- InGaZnO4 in the amorphous phase, Ga atom (bonded to 4 O; to 5 O without the defect; 2.27 Å from the defect) at an O vacancy holding one H (charge +1; as H on metal; the missing O was bonded to 3 In and 1 Ga; nearest metals In at 2.2 Å, Ga at 2.3 Å, In at 2.3 Å, In at 2.7 Å and Ga at 3.6 Å): r2SCAN meta-GGA (remark: not checked against measurements; a learned potential made the glass; without the cell's charged background, about 0.2 eV higher per unit of positive charge; with the core hole its sign may differ) Ga 1s binding energy shift in the initial-state approximation, relative to the Ga mean in the pristine film -0.15 eV, initial-state contribution to the Ga 1s binding energy shift, referenced to the same atom with no defect present 0.17 eV